First-principles data

Compound & Symmetry & Case & Method & Result \\
\hline
ordered Cd0.8Zn0.2Se0.2Te0.8 & Cm, no. 8 & - & r²SCAN & calculated E_g^dir 1.100 eV \\
K4Na2SbBi & P-6m2, no. 187 & -2.4% uniaxial strain along [1-100] & HSE & a 5.582 Å; c-axis length 11.19 Å; density ρ 2.889 g/cm^3; mean distance to the closest neighbouring atom 3.425 Å; shortest center-to-vertex distance in the Na coordination polyhedron 3.190 Å; distance from Na to its farthest first-shell neighbor 3.276 Å \\